With DFT-PBEsol, we obtain for Si2CO6 (No. 5) (remark: without LO-TO splitting) a highest zone-center phonon frequency of 1166 cm-1. With rVV10, we obtain for ZrPt2Se3Te3 (No. 156) (remark: without LO-TO splitting) a highest zone-center phonon frequency of 220 cm-1. Calculations on USbTe (No. 139) with PET-OMat-S (machine-learned potential) (remark: without LO-TO splitting) yield a highest zone-center phonon frequency of 148 cm-1. Calculations on Hf2AlO (No. 194) with WC (remark: without LO-TO splitting) yield a highest zone-center phonon frequency of 475 cm-1. Calculations on Cd5HgS3Te3 (No. 8) with Stillinger-Weber (force field) (remark: without LO-TO splitting) yield a highest zone-center phonon frequency of 353 cm-1. With DFT-PBEsol, we obtain for MgHf2C (No. 160) (remark: without LO-TO splitting) a highest zone-center phonon frequency of 611 cm-1. Calculations on In2Al4N5P (No. 156) with MACE-MPA-0 (machine-learned potential) (remark: without LO-TO splitting) yield a highest zone-center phonon frequency of 748 cm-1. With DFT-PBEsol, we obtain for LiMgNiPb (No. 216) (remark: without LO-TO splitting) a highest zone-center phonon frequency of 358 cm-1. Calculations on NbTiW4CN5 (No. 6) with MACE-MPA-0 (machine-learned potential) (remark: without LO-TO splitting) yield a highest zone-center phonon frequency of 513 cm-1. Calculations on RbCl3 (No. 166) with DFT-r2SCAN (remark: without LO-TO splitting) yield a highest zone-center phonon frequency of 271 cm-1. Calculations on UNi2In (No. 225) (biaxial ε_∥ = +2.4%, (001) plane) with DFT-r2SCAN (remark: without LO-TO splitting) yield a highest zone-center phonon frequency of 164 cm-1. Calculations on Po (No. 154) with DFT-r2SCAN (remark: without LO-TO splitting) yield a highest zone-center phonon frequency of 98 cm-1.